formula & system & theory & remark & result \\
\hline
isolated slab with 6 metal-atom layers built from bulk ferroelectric Pca21 Hf₀.₅Zr₀.₅O₂ in the (001) orientation & 1×2 slab, polar along c, layer-by-layer Hf/Zr ordering, each 53 Å² cell carrying 3 added F⁻ on its positive face and 3 F in place of O on its negative face & PBEsol on r²SCAN+rVV10 geometries & not checked against measurements; includes the effect of the field from its faces' net charge; it may have no barrier to the lower form; rough, as the bare film leaves this phase; only metastable & ΔE_rxn per surface charge pair for bare slab + HF → modified slab + H₂O -2.362 eV \\
T-phase (P42/nmc) HfO₂ (110) film with 2 layers of metal ions and vacuum on both sides & indexed with a = 3.6 Å, b = 3.6 Å, c = 5.2 Å, coverage of 2 H₂O per 26 Å² on each surface & one-shot HSE06 on r²SCAN+rVV10 orbitals and geometries & the same calculation in r2SCAN+rVV10 missed its lab check; the bare film was held to its symmetry & adsorption energy per H₂O relative to the bare film (negative if favorable) -2.386 eV \\
isolated slab with 6 metal-atom layers built from bulk ferroelectric Pca21 ZrO₂ in the (001) orientation & polar axis ∥ c, H₂O coverage of 2 per 27 Å² cell on each face, face signs from as-cut P & r²SCAN+rVV10 & this method missed its lab check; the film left that phase as it relaxed, and what it became depends on the search; rough, as the bare film leaves this phase & adsorption energy per H₂O relative to the bare film (negative if favorable) -1.685 eV \\